- (N,N'-diisopropylacetamidinato)copper dimer adsorbed on α-cristobalite SiO2(101) with 4.9 single silanols per nm², coverage 0.61 per nm², intact: r2SCAN+rVV10 length of the shortest O-H···N H-bond, measured from the surface H atom to the acceptor 1.80 Å, largest Cu-N bond length change upon adsorption 0.032 Å, largest C-N bond length change upon adsorption 0.026 Å